Computed values

Compound  Space group  Case  Theory  Theoretical smallest direct gap [eV]
K2NiF4-type Ca₂O₄Si(1 0 0) slab  I4/mmm  5.3 Å thin film  DFT (PBEsol)  2.798
Ba2CaF6  Immm  -  DFT (r2SCAN)  7.346